formula & space group & theory & result \\
\hline
O₂₄P₆Sb₃V & R3, #146 & r²SCAN+U shifted to the HSE06 gap & long-wavelength limit of the optical refractive index n∞ 1.66; ε_inf 2.75; refractive index at 589 nm 1.68; long-wavelength Δn 0.015; birefringence at 589 nm 0.018; Abbe number 44 \\
Ag₅BiSe₄ & Immm, #71 & r²SCAN shifted to the HSE06 gap+SOC & long-wavelength limit of the optical refractive index n∞ 3.90; ε_inf 15.2; refractive index at 589 nm 3.75; long-wavelength Δn 0.721; birefringence at 589 nm 0.523; optical absorption edge at 1 μm⁻¹ (direct transitions only) 0.74 eV \\
HoLi₂SmTe₄ & P2/m, #10 & r²SCAN+rVV10 shifted to the HSE06 gap & long-wavelength limit of the optical refractive index n∞ 2.79; ε_inf 7.81; refractive index at 589 nm 3.22; long-wavelength Δn 0.135; birefringence at 589 nm 0.275; optical absorption edge at 1 μm⁻¹ (direct transitions only) 2.68 eV \\
Ge₆N₈Ra & Imm2, #44 & r²SCAN shifted to the HSE06 gap & long-wavelength limit of the optical refractive index n∞ 2.19; ε_inf 4.81; refractive index at 589 nm 2.26; long-wavelength Δn 0.049; birefringence at 589 nm 0.062; Abbe number 27 \\